First-principles data

Formula; Space group; Functional; Result
cubic ScPtCuIn; F-43m, #216; BEEF-vdW; lowest zone-centre optic mode frequency (negative when imaginary) 81.94 cm⁻¹
Sc4Zn3Al; R-3m; BLYP; DOS near EF (about ±0.2 eV) 0.862 states/eV per atom